| formula | symmetry | system | method | remark | result |
|---|---|---|---|---|---|
| MgTiAu4 | P4/mmm | - | r2SCAN | - | electronic DOS in a window of about ±0.2 eV centered on the Fermi energy 0.605 states/eV per atom |
| HfAu4Ga | - | (100) surface slab, ~7 Å slab cut parallel to {110} of the tetragonal parent structure, with Ag occupying the outermost Au sites | HSE06 | - | electronic DOS in a window of about ±0.2 eV centered on the Fermi energy 0.414 states/eV per atom |
| ErZn | - | (110) surface slab, ~7 Å thick, outermost Er replaced by Y | r2SCAN | - | electronic DOS in a window of about ±0.2 eV centered on the Fermi energy 0.911 states/eV per atom; spin polarisation in the vicinity of the Fermi level -8.92 %; largest local magnetic moment (spin contribution) 2.841 Bohr magnetons |
| MoCoP(100) surface | Pnma | 11.5 Å thin film | HSE06 | - | electronic DOS in a window of about ±0.2 eV centered on the Fermi energy 0.439 states/eV per atom |
| PdBr3 | C2/m | sheet, 3 layers | r2SCAN+D3(BJ)-ATM | doubtful: the cells may differ in a second way, such as a distortion that only some of them made, so their differences needn't come from the stated change | electronic DOS in a window of about ±0.2 eV centered on the Fermi energy 0.780 states/eV per atom |
| Sr2IrO3 | - | (100) surface slab, film thickness ~7 Å, plane indexed on the ordered lattice | PBEsol | - | electronic DOS in a window of about ±0.2 eV centered on the Fermi energy 0.423 states/eV per atom |
| ZrTi5C6(010) surface | C2/m | 4.6 Å thin film | HSE06 | - | electronic DOS in a window of about ±0.2 eV centered on the Fermi energy 0.389 states/eV per atom |
| YTaAl(100) surface | P4/nmm | 8.1 Å thin film | r2SCAN+SOC | - | electronic DOS in a window of about ±0.2 eV centered on the Fermi energy 0.982 states/eV per atom |